Task: estimate the HSE06 on r2SCAN geometries result for a Ga atom (bonded to 4 O at 1.79 to 1.92 Å) in amorphous oxide of In and Ga in the atomic ratio 1:5 (undefected host, quenched structure no. 5) (remark: such values missed their lab check; a learned potential made the glass).
Answer: quadrupole coupling C_Q of ⁷¹Ga 24.6 MHz

Q: What does DFT-r2SCAN give for a Ga atom (bonded to 4 O; 3.62 Å from the defect) at an O vacancy (charge +2; the missing O was bonded to 2 Ga and 1 Zn; nearest metals Ga at 2.3 Å, Zn at 2.4 Å, Ga at 2.6 Å, Ga at 3.5 Å and Ga at 3.6 Å) in a-In–Ga–Zn–O with cation ratio In:Ga:Zn = 1:4:1 (remark: such values missed their lab check; a learned potential made the glass)?
A: The quadrupole coupling C_Q of ⁷¹Ga is 6.9 MHz and the field-gradient asymmetry η is 0.85.

Task: estimate the DFT-r2SCAN result for a Ga atom (bonded to 4 O at 1.81 to 1.88 Å) (the lower in coupling of 2 such) in amorphous oxide of Ga and Zn in the atomic ratio 1:1 (undefected host, quenched structure no. 7) (remark: such values missed their lab check; a learned potential made the glass; the sign means little, as η is near 1).
Answer: quadrupole coupling C_Q of ⁷¹Ga -9.8 MHz and field-gradient asymmetry η 0.92

Q: What does LAK on r2SCAN geometries give for a Ga atom (bonded to 5 O; 3.73 Å from the defect) at an O vacancy (charge 0; the missing O was bonded to 3 Ga; nearest metals Ga at 1.6 Å, Ga at 1.7 Å, Ga at 1.8 Å, Ga at 3.2 Å and Ga at 3.4 Å) in a-Ga₂O₃ (remark: such values missed their lab check; a learned potential made the glass)?
A: The quadrupole coupling C_Q of ⁷¹Ga is -23.4 MHz.

Task: estimate the HSE06 on r2SCAN geometries result for a Ga atom (bonded to 4 O; 3.78 Å from the defect) at an O vacancy with one H 2.6 Å away (charge -1; as H on metal; the missing O was bonded to 3 In and 1 Ga; the metals nearest to the vacant site are In at 1.7 Å, Ga at 2.2 Å, In at 2.2 Å, Ga at 2.5 Å and Ga at 3.5 Å) in amorphous oxide of In and Ga in the atomic ratio 2:1 (remark: such values missed their lab check; a learned potential made the glass; metals trap two of the electrons, and in HSE06 such forms are almost never as stable as charge +1).
Answer: quadrupole coupling C_Q of ⁷¹Ga 18.1 MHz

Q: What does HSE06 on r2SCAN geometries give for a Ga atom (bonded to 4 O at 1.81 to 1.88 Å) in a-In–Ga–Zn–O with cation ratio In:Ga:Zn = 1:2:1 (undefected host, quenched structure no. 7) (remark: such values missed their lab check; a learned potential made the glass)?
A: The quadrupole coupling C_Q of ⁷¹Ga is 8.9 MHz.

Q: What does LAK on r2SCAN geometries give for a Ga atom (bonded to 5 O; 3.47 Å from the defect) at interstitial H (charge +1; as a hydroxyl; nearest metals Zn at 2.3 Å, Zn at 2.5 Å, Zn at 2.5 Å, Zn at 2.6 Å and Ga at 2.8 Å) in a-In–Ga–Zn–O with cation ratio In:Ga:Zn = 2:1:3 (remark: such values missed their lab check; a learned potential made the glass)?
A: The quadrupole coupling C_Q of ⁷¹Ga is 19.1 MHz.

Q: What does HSE06 on r2SCAN geometries give for a Ga atom (with a share of the trapped electrons; neighbours O at 1.84, 1.95 and 2.05 Å; nearest metal Zn at 2.45 Å; 1.38 Å from the defect) at an O vacancy (charge 0; the missing O was bonded to 1 Ga and 3 Zn; nearest metals Zn at 1.2 Å, Ga at 1.4 Å, Zn at 3.0 Å, Zn at 3.2 Å and Ga at 3.2 Å) in a-In–Ga–Zn–O with cation ratio In:Ga:Zn = 1:3:2 (remark: such values missed their lab check; a learned potential made the glass; includes a lasting rearrangement of the glass)?
A: The quadrupole coupling C_Q of ⁷¹Ga is -31.6 MHz and the field-gradient asymmetry η is 0.44.

Task: estimate the DFT-r2SCAN result for a Ga atom (bonded to 5 O; to 6 O without the defect; 3.85 Å from the defect) at interstitial H (charge -1; as a hydroxyl; nearest metals Zn at 2.2 Å, Ga at 2.6 Å, Ga at 2.7 Å, Ga at 2.8 Å and Ga at 2.9 Å) in amorphous oxide of Ga and Zn in the atomic ratio 5:1 (remark: such values missed their lab check; a learned potential made the glass; metals trap two of the electrons; includes a lasting rearrangement of the glass).
Answer: quadrupole coupling C_Q of ⁷¹Ga 24.2 MHz and field-gradient asymmetry η 0.48

Q: What does LAK on r2SCAN geometries give for a Ga atom (bonded to 4 O; to 5 O without the defect; 2.80 Å from the defect) at interstitial H (charge -1; as a hydroxyl; nearest metals Ga at 2.4 Å, Zn at 2.7 Å, Ga at 2.8 Å, Ga at 3.0 Å and Ga at 3.0 Å) in amorphous oxide of Ga and Zn in the atomic ratio 2:1 (remark: such values missed their lab check; a learned potential made the glass; metals trap two of the electrons)?
A: The quadrupole coupling C_Q of ⁷¹Ga is -18.1 MHz.

Task: estimate the HSE06 on r2SCAN geometries result for a Ga atom (bonded to 4 O; 3.40 Å from the defect) at interstitial H (charge -1; as H on metal; nearest metals Ga at 1.6 Å, Zn at 1.8 Å, Ga at 2.9 Å, Ga at 3.2 Å and In at 3.4 Å) in a-In–Ga–Zn–O with cation ratio In:Ga:Zn = 3:2:1 (remark: such values missed their lab check; a learned potential made the glass; usually not the lowest form at this charge).
Answer: quadrupole coupling C_Q of ⁷¹Ga 26.2 MHz

Task: estimate the HSE06 on r2SCAN geometries result for a Ga atom (bonded to 4 O; 3.81 Å from the defect) at interstitial H (charge -1; as a hydroxyl; nearest metals Ga at 2.2 Å, Zn at 2.3 Å, In at 2.4 Å, In at 3.0 Å and In at 3.0 Å) in a-In–Ga–Zn–O with cation ratio In:Ga:Zn = 2:1:1 (remark: such values missed their lab check; a learned potential made the glass; it may ionize in a larger cell; metals trap two of the electrons, and in HSE06 such forms are almost never as stable as charge +1).
Answer: quadrupole coupling C_Q of ⁷¹Ga -17.7 MHz

Task: estimate the DFT-r2SCAN result for a Ga atom (bonded to 4 O; 3.28 Å from the defect) at an O vacancy with two H 3.5 and 4.1 Å away (charge 0; as two H on metals; the missing O was bonded to 1 In and 2 Ga; the metals nearest to the vacant site are Ga at 2.0 Å, In at 2.0 Å, Ga at 2.3 Å, In at 3.0 Å and In at 3.5 Å) in amorphous oxide of In and Ga in the atomic ratio 1:2 (remark: such values missed their lab check; a learned potential made the glass; the sign means little, as η is near 1).
Answer: quadrupole coupling C_Q of ⁷¹Ga 13.3 MHz and field-gradient asymmetry η 1

Q: What does LAK on r2SCAN geometries give for a Ga atom (bonded to 5 O; 3.45 Å from the defect) at interstitial H (charge +1; as a hydroxyl; nearest metals Zn at 2.5 Å, Zn at 2.5 Å, Ga at 2.5 Å, In at 2.7 Å and In at 3.2 Å) in a-In–Ga–Zn–O with cation ratio In:Ga:Zn = 2:1:2 (remark: such values missed their lab check; a learned potential made the glass; the sign means little, as η is near 1)?
A: The quadrupole coupling C_Q of ⁷¹Ga is -8.8 MHz.

Task: estimate the HSE06 on r2SCAN geometries result for a Ga atom (bonded to 5 O; 3.81 Å from the defect) at an O vacancy with one H 4.0 Å away (charge -1; as H on metal; the missing O was bonded to 2 In and 2 Zn; the metals nearest to the vacant site are Ga at 1.6 Å, In at 1.6 Å, Zn at 2.1 Å, Ga at 3.2 Å and Zn at 3.4 Å) in a-In–Ga–Zn–O with cation ratio In:Ga:Zn = 3:1:1 (remark: such values missed their lab check; a learned potential made the glass; it may ionize in a larger cell; metals trap two of the electrons, and in HSE06 such forms are almost never as stable as charge +1).
Answer: quadrupole coupling C_Q of ⁷¹Ga 13.5 MHz

Task: estimate the HSE06 on r2SCAN geometries result for a Ga atom (bonded to 4 O; 3.54 Å from the defect) at an O vacancy with one H 2.1 Å away (charge -1; as H on metal; the missing O was bonded to 1 Ga and 2 Zn; the metals nearest to the vacant site are Zn at 1.4 Å, Ga at 1.6 Å, Zn at 2.8 Å, Zn at 3.4 Å and Zn at 3.6 Å) in a-InGaZnO₄ (remark: such values missed their lab check; a learned potential made the glass; metals trap two of the electrons, and in HSE06 such forms are almost never as stable as charge +1).
Answer: quadrupole coupling C_Q of ⁷¹Ga 21.1 MHz